DFT results

Task: estimate the r²SCAN result for CrPt12In3 [No. 123].
Answer: g(EF) 0.80 per eV per atom

Q: What does r²SCAN give for Sc6Pb5 [Ibam]?
A: The g(EF) is 0.62 per eV per atom.

Task: estimate the r²SCAN result for Hf12InAl3 [No. 123].
Answer: g(EF) 0.76 per eV per atom

Q: What does r²SCAN give for Ta6NbRu5 [No. 71]?
A: The g(EF) is 0.69 per eV per atom.

Task: estimate the r²SCAN result for PtCu2Au [No. 123].
Answer: g(EF) 0.32 per eV per atom

Task: estimate the r²SCAN result for Sc3Pt [Pnma].
Answer: g(EF) 1.11 per eV per atom

Q: What does r²SCAN give for BaAu2SnGe [P4/nmm]?
A: The g(EF) is 0.45 per eV per atom.

Q: What does r²SCAN give for Mg8ZnGa2 [No. 12]?
A: The g(EF) is 0.32 per eV per atom.

Q: What does r²SCAN give for YNb2O6 [No. 12]?
A: The g(EF) is 0.17 per eV per atom.

Q: What does r²SCAN give for Zr5O2N5 [Cm]?
A: The g(EF) is 0.087 per eV per atom.

Q: What does r²SCAN give for Ti2ZnB2 [Cmmm]?
A: The g(EF) is 0.28 per eV per atom.

Q: What does r²SCAN give for TiCuGa [No. 187]?
A: The g(EF) is 0.62 per eV per atom.

Q: What does r²SCAN give for LaGaN [No. 166]?
A: The g(EF) is 0.035 per eV per atom.

Task: estimate the r²SCAN result for Zr4In2BN [No. 164].
Answer: g(EF) 0.38 per eV per atom

Q: What does r²SCAN give for CaAgIn6 [No. 65]?
A: The g(EF) is 0.37 per eV per atom.

Q: What does r²SCAN give for La2Ni4ZnP3 [No. 115]?
A: The g(EF) is 0.56 per eV per atom.

Task: estimate the r²SCAN result for ZrMn2Ge2 [No. 139].
Answer: g(EF) 0.47 per eV per atom

Task: estimate the r²SCAN result for Ta6CrRu3 [No. 11].
Answer: g(EF) 0.32 per eV per atom

Task: estimate the r²SCAN result for Ti2MnAl [P4/mmm].
Answer: g(EF) 0.32 per eV per atom

Q: What does r²SCAN give for Ho3Pt2Ga9 [Immm]?
A: The g(EF) is 0.27 per eV per atom.

Task: estimate the r²SCAN result for La2ScP3 [No. 164].
Answer: g(EF) 0.062 per eV per atom

Q: What does r²SCAN give for ThRhH6 [R-3m]?
A: The g(EF) is 0.25 per eV per atom.

Q: What does r²SCAN give for Sc3ZrAl8 [No. 156]?
A: The g(EF) is 0.50 per eV per atom.

Task: estimate the r²SCAN result for Fe7Ir [No. 139].
Answer: g(EF) 0.59 per eV per atom